Simulation summary

Q: What does r2SCAN meta-GGA give for RbLuZnSe3 (space group Cmcm)?
A: The bulk modulus is 28 GPa.